Formula & System & Functional & Remark & Result \\
\hline
bare Ru(0001) slab & reaction NiCp2 → C10H9Ni* + H* (by C-H scission; NiCp2 = bis(cyclopentadienyl)nickel) at a full inhibitor layer of (dimethylamino)trimethylsilane (bound by SiMe3(NMe2) → SiC5H14N* + ½ H2; 1.9 per nm²), less one molecule per cell,, 1.57 nm² cell, gas at 10 Pa & transition-state theory on rev-vdW-DF2//r2SCAN+rVV10 & not checked against measurements; a higher saddle may lie on the way; with estimated vibrations & log10 of the net rate per site in s⁻¹ at 150 °C, ignoring competing reactions -1.0; log10 of the net rate per site in s⁻¹ at 250 °C, ignoring competing reactions 1.7; log10 of the net rate per site in s⁻¹ at 350 °C, ignoring competing reactions 3.5 \\
a-HfO$_{2}$ slab with 6.7 surface OH per nm² & reaction [C2H5O]* + Hf(MeCp)2Me(OMe) → Me* + [C2H5O]Hf(MeCp)2(OMe) (Hf(MeCp)2Me(OMe) = methoxo(methyl)bis(methylcyclopentadienyl)hafnium) at a full inhibitor layer of ethanol (bound by EtOH + OH* → C2H5O* + H2O; 5.9 per nm²), 1.19 nm² cell, gas at 10 Pa & transition-state theory on r2SCAN+rVV10 & not checked against measurements; a higher saddle may lie on the way; one patch of a glass that a learned potential made; with estimated vibrations & log10 of the net rate per site in s⁻¹ at 150 °C, ignoring competing reactions -37.6; log10 of the net rate per site in s⁻¹ at 250 °C, ignoring competing reactions -31.2; log10 of the net rate per site in s⁻¹ at 350 °C, ignoring competing reactions -26.8 \\
bare Cu(110) slab & reaction MoCl5 → MoCl4* + Cl* at a full inhibitor layer of (dimethylamino)trimethylsilane (bound by SiMe3(NMe2) → SiC5H14N* + ½ H2; 1.9 per nm²), 1.08 nm² cell, gas at 10 Pa & transition-state theory on optB88-vdW//r2SCAN+rVV10 & not checked against measurements; an unconfirmed saddle; the inhibitors move aside, over an unknown barrier; the product can fall back, so it assumes a further step that takes 1 s; with estimated vibrations & log10 of the net rate per site in s⁻¹ at 250 °C, ignoring competing reactions 2.4; log10 of the net rate per site in s⁻¹ at 400 °C, ignoring competing reactions 2.0; log10 of the net rate per site in s⁻¹ at 550 °C, ignoring competing reactions 1.8 \\
a-Ta$_{2}$O$_{5}$ slab with 4.7 surface OH per nm² & reaction O-H* + MoCp2H2 → O-MoH2(C5H5)* + CpH (MoCp2H2 = bis(cyclopentadienyl)dihydridomolybdenum), 1.27 nm² cell, gas at 10 Pa & transition-state theory on rev-vdW-DF2//r2SCAN+rVV10 & this method missed its lab check on sticking probabilities; one patch of a glass that a learned potential made; the slab has a lower form; with estimated vibrations & log10 of the net rate per site in s⁻¹ at 150 °C, ignoring competing reactions -10.1; log10 of the net rate per site in s⁻¹ at 250 °C, ignoring competing reactions -8.3; log10 of the net rate per site in s⁻¹ at 350 °C, ignoring competing reactions -7.1; log10 of the net rate per site in s⁻¹ at 450 °C, ignoring competing reactions -6.2 \\
(2×1)-reconstructed Si(100) with each dimer capped by one OH and one H (OH groups all on the same side of the row) & reaction O-H* + MoCl5 → O-MoCl4* + HCl, 1.18 nm² cell, gas at 10 Pa & transition-state theory on HSE06-D3(BJ)//r2SCAN+rVV10 & r2SCAN+rVV10 missed its lab check on sticking probabilities; a lower, reacted state exists; includes a surface proton's move; other bonds change too & log10 of the net rate per site in s⁻¹ at 150 °C, ignoring competing reactions 4.2; log10 of the net rate per site in s⁻¹ at 250 °C, ignoring competing reactions 4.1; log10 of the net rate per site in s⁻¹ at 350 °C, ignoring competing reactions 4.1; log10 of the net rate per site in s⁻¹ at 450 °C, ignoring competing reactions 4.1 \\
bare TiN(100) surface & reaction [C4H11Si]* + Ru(tmm)(CO)3 → [C4H11Si]Ru(tmm)(CO)2* + CO (Ru(tmm)(CO)3 = tricarbonyl(trimethylenemethane)ruthenium) at a full inhibitor layer of butylsilane (bound by SiH3(nBu) → SiC4H11* + ½ H2; 5.6 per nm²), less one molecule per cell,, 1.78 nm² cell, gas at 10 Pa & transition-state theory on r2SCAN+rVV10 & not checked against measurements; from a constrained structure, not a true saddle; the final products' energy is unknown; with estimated vibrations & log10 of the net rate per site in s⁻¹ at 150 °C, ignoring competing reactions -51.0; log10 of the net rate per site in s⁻¹ at 250 °C, ignoring competing reactions -41.7; log10 of the net rate per site in s⁻¹ at 350 °C, ignoring competing reactions -35.4 \\
dried a-SiO$_{2}$ with strained, exposed Si sites and 1.4 free OH/nm² & reaction [C6H5N]H* + Ru(EtCp)2 → [C6H5N]Ru(EtCp)* + EtCpH (Ru(EtCp)2 = bis(ethylcyclopentadienyl)ruthenium) at a full inhibitor layer of aniline (bound by aniline → C6H6N* + H*; 1.4 per nm²), 1.45 nm² cell, gas at 10 Pa & transition-state theory on ωB97M-V//r2SCAN+rVV10 & not checked against measurements; one patch of a glass that a learned potential made; the slab has a lower form; with estimated vibrations & log10 of the net rate per site in s⁻¹ at 150 °C, ignoring competing reactions -30.3; log10 of the net rate per site in s⁻¹ at 250 °C, ignoring competing reactions -25.1; log10 of the net rate per site in s⁻¹ at 350 °C, ignoring competing reactions -21.6 \\
bare NiAl(110) surface & reaction MoCl5 → MoCl4* + Cl* at a full inhibitor layer of butanethiol (bound by BuSH → C4H9S* + ½ H2; 6.5 per nm²), less one molecule per cell,, 0.92 nm² cell, gas at 10 Pa & transition-state theory on r2SCAN+rVV10 & not checked against measurements; each molecule is taken to wait as the bound ion; from a constrained structure, not a true saddle; the adsorbed precursor is ionized, so this holds only at about one per cell; the inhibitors move aside, over an unknown barrier; the product can fall back, so it assumes a further step that takes 1 s; the reference layer relaxed to a lower form; the top may be a constrained point on the way into the layer; with estimated vibrations & log10 of the net rate per site in s⁻¹ at 250 °C, ignoring competing reactions -6.0; log10 of the net rate per site in s⁻¹ at 400 °C, ignoring competing reactions -5.8; log10 of the net rate per site in s⁻¹ at 550 °C, ignoring competing reactions -7.3 \\
bare W(110) slab & reaction C6H5* + H2 → C6H6 + H* at a full inhibitor layer of C6H6 (bound by C6H6 → C6H5* + ½ H2; 2.7 per nm²), 1.48 nm² cell, gas at 10 Pa & transition-state theory on rev-vdW-DF2//r2SCAN+rVV10 & r2SCAN+rVV10 missed its lab check on layers' densities and losses; a lower path may exist; the loss may only thin the layer; the saddle may be that of another motion & log10 of the net rate per site in s⁻¹ at 150 °C, ignoring competing reactions -9.7; log10 of the net rate per site in s⁻¹ at 250 °C, ignoring competing reactions -5.9; log10 of the net rate per site in s⁻¹ at 350 °C, ignoring competing reactions -3.9; log10 of the net rate per site in s⁻¹ at 450 °C, ignoring competing reactions -2.5 \\
clean (001) surface of C54-TiSi$_{2}$ & reaction MoCl5 → MoCl4* + Cl* at a full inhibitor layer of aniline (bound by aniline → C6H6N* + H*; 4.5 per nm²), 1.57 nm² cell, gas at 10 Pa & transition-state theory on r2SCAN+rVV10 & not checked against measurements; from a constrained structure, not a true saddle; other bonds change too; the adsorbed precursor is ionized, so this holds only at about one per cell; the inhibitors move aside, over an unknown barrier; the product can fall back, so it assumes a further step that takes 1 s; the slab has a lower form; the top may be a constrained point on the way into the layer; with estimated vibrations & log10 of the net rate per site in s⁻¹ at 250 °C, ignoring competing reactions -17.4; log10 of the net rate per site in s⁻¹ at 400 °C, ignoring competing reactions -14.0 \\
amorphous TiO₂ with 4.1 OH per nm², functionalized through O-H* + Mo(cht)(CO)₃ → O-Mo(CO)₃(cht·H)*, cht = cycloheptatriene & reaction Mo(CO)3(cht·H)* + H2 → MoH(CO)3(cht·H)* + H* (with that H on an atom that held the fragment), 1.46 nm² cell, gas at 10 Pa & transition-state theory on HSE06-D3(BJ)//r2SCAN+rVV10 & not checked against measurements; a higher saddle may lie on the way; one patch of a glass that a learned potential made; the product can fall back, so it assumes a further step that takes 1 s; with estimated vibrations & log10 of the net rate per site in s⁻¹ at 150 °C, ignoring competing reactions -6.2; log10 of the net rate per site in s⁻¹ at 250 °C, ignoring competing reactions -6.2; log10 of the net rate per site in s⁻¹ at 350 °C, ignoring competing reactions -6.2; log10 of the net rate per site in s⁻¹ at 450 °C, ignoring competing reactions -6.1 \\
bare Co(0001) slab & reaction MoO2Cl2 → MoOCl2* + O* at a full inhibitor layer of butylphosphonic acid (bound by BuPO3H2 → PC4H10O3* + ½ H2; 5.4 per nm²), 1.47 nm² cell, gas at 10 Pa & transition-state theory on optB88-vdW//r2SCAN+rVV10 & not checked against measurements; a higher saddle may lie on the way; an unconfirmed saddle; the inhibitors move aside, over an unknown barrier; the product can fall back, so it assumes a further step that takes 1 s; the top may be a constrained point on the way into the layer; with estimated vibrations & log10 of the net rate per site in s⁻¹ at 250 °C, ignoring competing reactions -39.5; log10 of the net rate per site in s⁻¹ at 400 °C, ignoring competing reactions -30.7; log10 of the net rate per site in s⁻¹ at 550 °C, ignoring competing reactions -25.2 \\
a-Al$_{2}$O$_{3}$ (7.2 OH/nm²) bearing O-Ru(C$_{6}$H$_{6}$)(chd·H)* formed by O-H* + Ru(C$_{6}$H$_{6}$)(chd) → O-Ru(C$_{6}$H$_{6}$)(chd·H)* & reaction Ru(C6H6)(chd·H)* + H2 → RuH(C6H6)* + chd·H2, 1.11 nm² cell, gas at 10 Pa & transition-state theory on optB88-vdW//r2SCAN+rVV10 & not checked against measurements; a higher saddle may lie on the way; a lower path may exist; one patch of a glass that a learned potential made; the slab has a lower form & log10 of the net rate per site in s⁻¹ at 150 °C, ignoring competing reactions -11.0; log10 of the net rate per site in s⁻¹ at 250 °C, ignoring competing reactions -7.3; log10 of the net rate per site in s⁻¹ at 350 °C, ignoring competing reactions -4.9; log10 of the net rate per site in s⁻¹ at 450 °C, ignoring competing reactions -3.2 \\
bare Mo(110) slab & reaction MoCl5 → MoCl4* + Cl* at a full inhibitor layer of FC6H4NH2 (bound by FC6H4NH2 → C6H5NF* + ½ H2; 2.6 per nm²), 1.54 nm² cell, gas at 10 Pa & transition-state theory on rev-vdW-DF2//r2SCAN+rVV10 & not checked against measurements; from a constrained structure, not a true saddle; other bonds change too; the adsorbed precursor is ionized, so this holds only at about one per cell; the inhibitors move aside, over an unknown barrier; with estimated vibrations & log10 of the net rate per site in s⁻¹ at 250 °C, ignoring competing reactions 4.1; log10 of the net rate per site in s⁻¹ at 400 °C, ignoring competing reactions 3.3; log10 of the net rate per site in s⁻¹ at 550 °C, ignoring competing reactions 0.2 \\
model of the native oxide film on cobalt, wurtzite CoO(0001) with bridging OH at a surface density of 5.7 nm⁻² & reaction RuCpEt(CO)2 → C9H9O2Ru* + H* (by C-H scission; RuCpEt(CO)2 = dicarbonyl(cyclopentadienyl)(ethyl)ruthenium), 1.40 nm² cell, gas at 10 Pa & transition-state theory on r2SCAN+rVV10 & this method missed its lab check on sticking probabilities; a by-product's leaving isn't counted; a lower path may exist; the product can fall back, so it assumes a further step that takes 1 s; with estimated vibrations & log10 of the net rate per site in s⁻¹ at 150 °C, ignoring competing reactions -8.0; log10 of the net rate per site in s⁻¹ at 250 °C, ignoring competing reactions -9.3; log10 of the net rate per site in s⁻¹ at 350 °C, ignoring competing reactions -10.2; log10 of the net rate per site in s⁻¹ at 450 °C, ignoring competing reactions -10.8 \\
amorphous Si3N4 with 4.3 NH2 and 4.3 NH per nm², carrying the product of N-H* + Ru(dmpd)2 → N-Ru(dmpd)* + Hdmpd & reaction Ru(dmpd)* + H2 → RuH(dmpd)* + H* (with that H on an atom that held the fragment), 1.16 nm² cell, gas at 10 Pa & transition-state theory on r2SCAN+rVV10 & not checked against measurements; its edge-sharing tetrahedra may be unusually reactive; one patch of a glass that a learned potential made; the precursor's own reaction is doubtful; the product can fall back, so it assumes a further step that takes 1 s; the slab has a lower form & log10 of the net rate per site in s⁻¹ at 150 °C, ignoring competing reactions -8.7; log10 of the net rate per site in s⁻¹ at 250 °C, ignoring competing reactions -9.1; log10 of the net rate per site in s⁻¹ at 350 °C, ignoring competing reactions -9.4; log10 of the net rate per site in s⁻¹ at 450 °C, ignoring competing reactions -9.6 \\